First-principles data

| compound | space group | system | theory | result |
|---|---|---|---|---|
| HfZrO4 | Pc | vacancy of O next to interstitial H, polar orthorhombic phase, Hf and Zr in alternate (001) planes, charge -2, at a 3-fold site of O, C1 symmetry | HSE06 at r2SCAN's lattice | defect bond length d_H-Zr (shortest) 1.993 Å |
| monoclinic ZrO₂ | P2₁/c, monoclinic | defect pair of aluminum substituting for zirconium and a hydrogen interstitial, charge -2, C1 symmetry | RPBE at r2SCAN's lattice | length of the shortest H–Zr bond at the defect center in a supercell of 72 lattice sites with single-k-point sampling 1.969 Å; average distance between the defect Al and its 4 neighbouring O atoms in a supercell of 72 lattice sites sampled at a single k-point 1.913 Å |